Simulation summary

Compound; Space group; Functional; Remark; Result
Be2SnZn2Te5; Imm2, #44; MACE-MPA-0 (machine-learned potential); doubtful: the cell is unstable against strain in DFT; "Voigt–Reuss–Hill shear modulus 8.75 GPa; isotropic Young's modulus in the Voigt–Reuss–Hill (VRH) scheme 24.39 GPa; VRH Poisson's ratio 0.394; vL (polycrystal) 3.110 km s⁻¹; shear sound speed (polycrystalline) 1.303 km s⁻¹; Debye characteristic temperature from elastic data 142.5 K"
Al4SiO8; C2/m, #12; MACE-MPA-0 (machine-learned potential); -; "Voigt–Reuss–Hill shear modulus 107.3 GPa; isotropic Young's modulus in the Voigt–Reuss–Hill (VRH) scheme 270.2 GPa; VRH Poisson's ratio 0.259; vL (polycrystal) 9.796 km s⁻¹; shear sound speed (polycrystalline) 5.585 km s⁻¹; Debye characteristic temperature from elastic data 863.5 K"
SrCo2In2; I4/mmm, #139; PET-OMat-S (machine-learned potential); -; "Voigt–Reuss–Hill shear modulus 30.14 GPa; isotropic Young's modulus in the Voigt–Reuss–Hill (VRH) scheme 77.47 GPa; c11 102.6 GPa; c12 33.41 GPa; c13 37.97 GPa; c33 118.9 GPa"
Ca6SSe3Te2; C2/m, #12; PET-OMAD-S (machine-learned potential); -; "Voigt–Reuss–Hill shear modulus 30.67 GPa; isotropic Young's modulus in the Voigt–Reuss–Hill (VRH) scheme 75.48 GPa; VRH Poisson's ratio 0.230; vL (polycrystal) 4.699 km s⁻¹; shear sound speed (polycrystalline) 2.781 km s⁻¹; Debye characteristic temperature from elastic data 306.9 K"
KB3S5; P1; BEEF-vdW; -; "Voigt–Reuss–Hill shear modulus 10.87 GPa; isotropic Young's modulus in the Voigt–Reuss–Hill (VRH) scheme 28.53 GPa; VRH Poisson's ratio 0.312; vL (polycrystal) 4.479 km s⁻¹; shear sound speed (polycrystalline) 2.340 km s⁻¹"
ZnSc2O4; Fd-3m, #227; PET-MAD-S 1.6 (machine-learned potential); -; "Voigt–Reuss–Hill shear modulus 80.08 GPa; isotropic Young's modulus in the Voigt–Reuss–Hill (VRH) scheme 206.4 GPa; c11 243.8 GPa; c12 122.5 GPa; c44 96.45 GPa; VRH Poisson's ratio 0.289"
CsNa2LaI6; R3; SevenNet-l3i5+D3(BJ) (machine-learned potential); -; "Voigt–Reuss–Hill shear modulus 3.54 GPa; isotropic Young's modulus in the Voigt–Reuss–Hill (VRH) scheme 9.77 GPa; c11 20.24 GPa; c12 14.07 GPa; c13 9.43 GPa; c33 17.06 GPa"
Ga2Al3N5; R3m; PET-OMAD-S (machine-learned potential); -; "Voigt–Reuss–Hill shear modulus 108.7 GPa; isotropic Young's modulus in the Voigt–Reuss–Hill (VRH) scheme 273.7 GPa; c11 365.0 GPa; c12 117.0 GPa; c13 85.88 GPa; c33 396.4 GPa"